bixbyite In2O3 (space group Ia-3), Mo on In's site next to Si on In's site, charge +2, spin 1, on the In site with 6 O at a mean 2.19 Å and the In site with 6 O at a mean 2.19 Å, about C1 symmetry, nucleus: In with 6 O at 2.11 to 2.35 Å, 3.42 Å from the atom with the most spin by HSE06 hybrid DFT (remark: the isotropic part lacks core polarization) => principal ¹¹⁵In hyperfine value (smallest in size) 74.5 MHz, principal ¹¹⁵In hyperfine value (middle in size) 74.6 MHz, principal ¹¹⁵In hyperfine value (largest in size) 79.5 MHz
cubic indium monophosphide (space group No. 216), V_In–Se_P complex, charge -1, spin 1/2, about Cs symmetry, nucleus: In with 4 P at 2.55 to 2.57 Å, 2.55 Å from the atom with the most spin by HSE06 hybrid DFT (remark: the isotropic part lacks core polarization) => principal ¹¹⁵In hyperfine value (smallest in size) -98.4 MHz, principal ¹¹⁵In hyperfine value (middle in size) -98.8 MHz, principal ¹¹⁵In hyperfine value (largest in size) -104 MHz